Calculated properties

## IrN (iridium mononitride) (F$\bar{4}$3m)
GGA-PBEsol results
electronic DOS in a window of about ±0.2 eV centered on the Fermi energy: 0.597 states/eV per atom
Fermi-surface average of v$_{F}$: 5.745 10⁵ m/s

## Hf$_{2}$S$_{2}$SeTe (Cm), P = 4 GPa
HSE06+D3(BJ) results
remark: doubtful
calculated E$_{g}$^dir: 0.496 eV

## Ni$_{3}$Pt (I4/mmm), nonmagnetic calculation
LDA results
remark: doubtful: it includes the strain energy of another functional's geometry
total energy relative to the FM-initialised calculation: 21.05 meV per Ni atom

## As$_{2}$Fe$_{3}$O$_{8}$ (P$\bar{1}$), -1% isotropic strain within the (001) plane
r²SCAN+rVV10 results
net magnetization: 0.9 μ_B/atom